{"compound": "Pb3CdBi", "space_group": "P21/m", "method": "DFT (PBEsol)", "mean distance from the Pb site to its 12 nearest neighbours [Å]": 3.471}